- amorphous In-Ga-Zn oxide (In:Ga:Zn = 3:1:1), O atom (neighbours Zn at 1.89 Å (which has 3 O), Zn at 1.97 Å (4 O), Zn at 2.04 Å (4 O), Zn at 2.12 Å (4 O); 3.14 Å from the defect) at an O vacancy (charge +2; the missing O was bonded to 1 In and 3 Zn; nearest metals Zn at 2.2 Å, Zn at 2.6 Å, In at 2.7 Å, Zn at 2.7 Å and Zn at 3.3 Å), 1 eV broadening, energy scale calibrated to ZnO's measured peak: r2SCAN with half a core hole (remark: such values missed their lab check; a learned potential made the glass) onset of the O K-edge absorption (where the cross-section reaches 0.25 Mb) 532.00 eV, centroid of the O K-edge absorption (over 528 to 548 eV) 538.64 eV, peak energy of the O K-edge absorption (the only peak) 535.4 eV
- amorphous Ga2O3, O atom (neighbours Ga at 1.83 Å (which has 5 O), Ga at 1.83 Å (5 O), Ga at 1.95 Å (5 O)), defect-free, quenched sample 1, 1 eV broadening, energy scale calibrated to ZnO's measured peak: LAK with a full core hole on r2SCAN geometries (remark: such values missed their lab check; a learned potential made the glass) onset of the O K-edge absorption (where the cross-section reaches 0.25 Mb) 533.11 eV, centroid of the O K-edge absorption (over 528 to 548 eV) 539.37 eV, peak energy of the O K-edge absorption (1st of 4 peaks) 535.2 eV, peak energy of the O K-edge absorption (2nd of 4 peaks) 538.8 eV, peak energy of the O K-edge absorption (3rd of 4 peaks) 540.4 eV, peak energy of the O K-edge absorption (4th of 4 peaks) 545.0 eV
- amorphous In-Ga-Zn-O (In:Ga:Zn = 2:2:1), O atom (neighbours Ga at 1.85 Å (which has 4 O), Ga at 1.85 Å (4 O), In at 2.15 Å (5 O)), pristine structure from quench run 4, 1 eV line broadening, absolute energy scale set by the measured peak of ZnO: r2SCAN with half a core hole (remark: such values missed their lab check; a learned potential made the glass) onset of the O K-edge absorption (where the cross-section reaches 0.25 Mb) 532.72 eV, centroid of the O K-edge absorption (over 528 to 548 eV) 539.20 eV, peak energy of the O K-edge absorption (1st of 4 peaks) 534.8 eV, peak energy of the O K-edge absorption (2nd of 4 peaks) 537.7 eV, peak energy of the O K-edge absorption (3rd of 4 peaks) 539.8 eV, peak energy of the O K-edge absorption (4th of 4 peaks) 546.4 eV
- amorphous In-Ga-Zn-O (In:Ga:Zn = 4:2:3), O atom (neighbours Ga at 1.81 Å (which has 4 O), Ga at 1.85 Å (4 O), Zn at 2.13 Å (4 O), In at 2.35 Å (6 O); 3.1 Å from the defect) at an O vacancy (charge +2; the missing O was bonded to 1 In, 1 Ga and 2 Zn; nearest metals Zn at 2.3 Å, Zn at 2.3 Å, Ga at 2.9 Å, Ga at 3.2 Å and In at 3.7 Å), 1 eV broadening applied, energy calibrant: measured ZnO peak: r2SCAN with half a core hole (remark: such values missed their lab check; a learned potential made the glass; includes a lasting rearrangement of the glass) onset of the O K-edge absorption (where the cross-section reaches 0.25 Mb) 533.01 eV, centroid of the O K-edge absorption (over 528 to 548 eV) 539.15 eV, peak energy of the O K-edge absorption (1st of 3 peaks) 535.4 eV, peak energy of the O K-edge absorption (2nd of 3 peaks) 537.4 eV, peak energy of the O K-edge absorption (3rd of 3 peaks) 541.8 eV
- low-density non-crystalline InGaZnO₄ (mass density 4.75 g/cm³), mean spectrum of 8 random O atoms, pristine structure from quench run 3, 1 eV line broadening, absolute energy scale set by the measured peak of ZnO: LAK with a full core hole on r2SCAN geometries (remark: such values missed their lab check; a learned potential made the glass) onset of the O K-edge absorption (where the cross-section reaches 0.25 Mb) 531.74 eV, centroid of the O K-edge absorption (over 528 to 548 eV) 538.50 eV, peak energy of the O K-edge absorption (the only peak) 534.6 eV
- amorphous In-Ga oxide (In:Ga = 1:1), O atom (of a hydroxyl; neighbours Ga at 1.88 Å (which has 4 O), Ga at 2.12 Å (5 O), In at 2.39 Å (6 O); H at 0.999 Å; 1.0 Å from the defect) at interstitial H (charge +1; as a hydroxyl; nearest metals Ga at 2.3 Å, Ga at 2.3 Å, Ga at 2.5 Å, Ga at 2.9 Å and In at 3.2 Å), 1 eV broadening, energy scale calibrated to ZnO's measured peak: r2SCAN with half a core hole (remark: such values missed their lab check; a learned potential made the glass) onset of the O K-edge absorption (where the cross-section reaches 0.25 Mb) 533.97 eV, centroid of the O K-edge absorption (over 528 to 548 eV) 540.56 eV, peak energy of the O K-edge absorption (1st of 3 peaks) 535.6 eV, peak energy of the O K-edge absorption (2nd of 3 peaks) 538.7 eV, peak energy of the O K-edge absorption (3rd of 3 peaks) 540.7 eV
- amorphous In-Ga-Zn oxide (In:Ga:Zn = 4:1:1), O atom (neighbours Ga at 1.85 Å (which has 5 O), In at 2.05 Å (5 O), In at 2.05 Å (4 O)), defect-free, quenched sample 2, 1 eV broadening, energy scale calibrated to ZnO's measured peak: r2SCAN with half a core hole (remark: such values missed their lab check; a learned potential made the glass) onset of the O K-edge absorption (where the cross-section reaches 0.25 Mb) 532.32 eV, centroid of the O K-edge absorption (over 528 to 548 eV) 538.72 eV, peak energy of the O K-edge absorption (1st of 2 peaks) 534.9 eV, peak energy of the O K-edge absorption (2nd of 2 peaks) 537.7 eV
- amorphous In-Ga oxide (In:Ga = 3:1), O atom (neighbours Ga at 1.85 Å (which has 4 O), In at 2.24 Å (6 O), In at 2.25 Å (5 O)), defect-free, quenched sample 3, 1 eV broadening, energy scale calibrated to ZnO's measured peak: LAK with a full core hole on r2SCAN geometries (remark: such values missed their lab check; a learned potential made the glass) onset of the O K-edge absorption (where the cross-section reaches 0.25 Mb) 531.64 eV, centroid of the O K-edge absorption (over 528 to 548 eV) 538.28 eV, peak energy of the O K-edge absorption (1st of 2 peaks) 533.2 eV, peak energy of the O K-edge absorption (2nd of 2 peaks) 536.5 eV
- amorphous In-Ga-Zn oxide (In:Ga:Zn = 1:3:6), O atom (neighbours Ga at 1.84 Å (which has 4 O), Zn at 2.00 Å (4 O), Zn at 2.03 Å (4 O), Zn at 2.04 Å (5 O)), defect-free, quenched sample 1, 1 eV broadening, energy scale calibrated to ZnO's measured peak: r2SCAN with a full core hole (remark: such values missed their lab check; a learned potential made the glass) onset of the O K-edge absorption (where the cross-section reaches 0.25 Mb) 532.62 eV, centroid of the O K-edge absorption (over 528 to 548 eV) 538.69 eV, peak energy of the O K-edge absorption (the only peak) 537.2 eV
- amorphous indium-zinc oxide (1:3 In:Zn), O atom (neighbours Zn at 1.91 Å (which has 3 O), Zn at 2.01 Å (4 O), Zn at 2.08 Å (4 O), Zn at 2.11 Å (4 O), Zn at 2.47 Å (5 O)), pristine structure from quench run 3, 1 eV line broadening, absolute energy scale set by the measured peak of ZnO: r2SCAN with half a core hole (remark: such values missed their lab check; a learned potential made the glass) onset of the O K-edge absorption (where the cross-section reaches 0.25 Mb) 531.75 eV, centroid of the O K-edge absorption (over 528 to 548 eV) 538.63 eV, peak energy of the O K-edge absorption (1st of 4 peaks) 533.8 eV, peak energy of the O K-edge absorption (2nd of 4 peaks) 538.1 eV, peak energy of the O K-edge absorption (3rd of 4 peaks) 542.6 eV, peak energy of the O K-edge absorption (4th of 4 peaks) 546.8 eV
- amorphous In-Ga-Zn-O (In:Ga:Zn = 5:1:3), O atom (of a hydroxyl; neighbours Zn at 2.01 Å (which has 4 O), In at 2.17 Å (5 O), In at 2.30 Å (6 O); H at 1.002 Å; 1.0 Å from the defect) at interstitial H (charge +1; as a hydroxyl; nearest metals Zn at 2.2 Å, Ga at 2.5 Å, In at 2.7 Å, In at 2.7 Å and In at 2.7 Å), 1 eV broadening applied, energy calibrant: measured ZnO peak: r2SCAN with half a core hole (remark: such values missed their lab check; a learned potential made the glass; the structure isn't a minimum in HSE06) onset of the O K-edge absorption (where the cross-section reaches 0.25 Mb) 532.97 eV, centroid of the O K-edge absorption (over 528 to 548 eV) 540.16 eV, peak energy of the O K-edge absorption (1st of 2 peaks) 536.1 eV, peak energy of the O K-edge absorption (2nd of 2 peaks) 541.6 eV
- In₂O₃ with an amorphous structure, mean spectrum of 32 random O atoms, non-defective, convolved with a 1 eV broadening function, energies calibrated using the peak observed for ZnO: r2SCAN with a full core hole (remark: such values missed their lab check; a learned potential made the glass) onset of the O K-edge absorption (where the cross-section reaches 0.25 Mb) 531.48 eV, centroid of the O K-edge absorption (over 528 to 548 eV) 538.22 eV, peak energy of the O K-edge absorption (1st of 2 peaks) 533.4 eV, peak energy of the O K-edge absorption (2nd of 2 peaks) 537.9 eV
- amorphous indium-zinc oxide (1:1 In:Zn), O atom (neighbours Zn at 1.87 Å (which has 4 O), Zn at 1.91 Å (4 O), In at 2.00 Å (5 O)), pristine structure from quench run 1, 1 eV line broadening, absolute energy scale set by the measured peak of ZnO: r2SCAN with half a core hole (remark: such values missed their lab check; a learned potential made the glass) onset of the O K-edge absorption (where the cross-section reaches 0.25 Mb) 531.29 eV, centroid of the O K-edge absorption (over 528 to 548 eV) 538.81 eV, peak energy of the O K-edge absorption (1st of 3 peaks) 533.4 eV, peak energy of the O K-edge absorption (2nd of 3 peaks) 535.3 eV, peak energy of the O K-edge absorption (3rd of 3 peaks) 537.7 eV
- amorphous In-Ga-Zn-O (In:Ga:Zn = 3:1:2), O atom (of a hydroxyl; neighbours Zn at 2.14 Å (which has 5 O), In at 2.15 Å (6 O), In at 2.57 Å (6 O); H at 0.979 Å; 0.98 Å from the defect) at interstitial H (charge +1; as a hydroxyl; nearest metals Zn at 2.4 Å, In at 2.5 Å, In at 2.7 Å, Ga at 3.0 Å and In at 3.0 Å), 1 eV broadening applied, energy calibrant: measured ZnO peak: r2SCAN with a full core hole (remark: such values missed their lab check; a learned potential made the glass) onset of the O K-edge absorption (where the cross-section reaches 0.25 Mb) 532.97 eV, centroid of the O K-edge absorption (over 528 to 548 eV) 539.06 eV, peak energy of the O K-edge absorption (1st of 3 peaks) 535.3 eV, peak energy of the O K-edge absorption (2nd of 3 peaks) 539.0 eV, peak energy of the O K-edge absorption (3rd of 3 peaks) 547.1 eV
- amorphous In-Ga-Zn-O (In:Ga:Zn = 1:1:4), O atom (neighbours Ga at 1.91 Å (which has 4 O), Ga at 1.91 Å (4 O), Zn at 2.08 Å (4 O), In at 2.31 Å (5 O)), pristine structure from quench run 2, 1 eV line broadening, absolute energy scale set by the measured peak of ZnO: r2SCAN with a full core hole (remark: such values missed their lab check; a learned potential made the glass) onset of the O K-edge absorption (where the cross-section reaches 0.25 Mb) 532.89 eV, centroid of the O K-edge absorption (over 528 to 548 eV) 538.41 eV, peak energy of the O K-edge absorption (the only peak) 535.7 eV
- amorphous In-Ga-Zn-O (In:Ga:Zn = 1:3:2), O atom (neighbours Ga at 1.79 Å (which has 4 O), Zn at 1.93 Å (5 O), Zn at 1.94 Å (4 O)), pristine structure from quench run 2, 1 eV line broadening, absolute energy scale set by the measured peak of ZnO: r2SCAN with a full core hole (remark: such values missed their lab check; a learned potential made the glass) onset of the O K-edge absorption (where the cross-section reaches 0.25 Mb) 532.06 eV, centroid of the O K-edge absorption (over 528 to 548 eV) 538.62 eV, peak energy of the O K-edge absorption (1st of 4 peaks) 535.1 eV, peak energy of the O K-edge absorption (2nd of 4 peaks) 536.6 eV, peak energy of the O K-edge absorption (3rd of 4 peaks) 538.1 eV, peak energy of the O K-edge absorption (4th of 4 peaks) 540.9 eV
- amorphous In-Ga-Zn-O (In:Ga:Zn = 2:1:1), O atom (neighbours Ga at 1.81 Å (which has 4 O), Zn at 1.93 Å (4 O), Zn at 1.98 Å (4 O)), pristine structure from quench run 3, 1 eV line broadening, absolute energy scale set by the measured peak of ZnO: r2SCAN with a full core hole (remark: such values missed their lab check; a learned potential made the glass) onset of the O K-edge absorption (where the cross-section reaches 0.25 Mb) 532.22 eV, centroid of the O K-edge absorption (over 528 to 548 eV) 538.47 eV, peak energy of the O K-edge absorption (1st of 3 peaks) 535.8 eV, peak energy of the O K-edge absorption (2nd of 3 peaks) 540.6 eV, peak energy of the O K-edge absorption (3rd of 3 peaks) 547.2 eV
- amorphous In-Ga-Zn-O (In:Ga:Zn = 10:1:1), O atom (neighbours In at 2.06 Å (which has 5 O), In at 2.09 Å (6 O), In at 2.10 Å (5 O)), pristine structure from quench run 1, 1 eV line broadening, absolute energy scale set by the measured peak of ZnO: LAK with a full core hole on r2SCAN geometries (remark: such values missed their lab check; a learned potential made the glass) onset of the O K-edge absorption (where the cross-section reaches 0.25 Mb) 531.26 eV, centroid of the O K-edge absorption (over 528 to 548 eV) 538.10 eV, peak energy of the O K-edge absorption (1st of 4 peaks) 532.9 eV, peak energy of the O K-edge absorption (2nd of 4 peaks) 535.6 eV, peak energy of the O K-edge absorption (3rd of 4 peaks) 539.2 eV, peak energy of the O K-edge absorption (4th of 4 peaks) 543.6 eV
- amorphous In-Ga-Zn-O (In:Ga:Zn = 5:1:6), mean spectrum of 8 random O atoms, pristine structure from quench run 1, 1 eV line broadening, absolute energy scale set by the measured peak of ZnO: r2SCAN with half a core hole (remark: such values missed their lab check; a learned potential made the glass) onset of the O K-edge absorption (where the cross-section reaches 0.25 Mb) 531.66 eV, centroid of the O K-edge absorption (over 528 to 548 eV) 538.62 eV, peak energy of the O K-edge absorption (1st of 2 peaks) 534.3 eV, peak energy of the O K-edge absorption (2nd of 2 peaks) 538.0 eV